DFT results

Cd4SSe2Te (No. 123) was studied in MACE-MPA-0 (machine-learned potential), where its volume per atom equals 24.5 Å3/atom.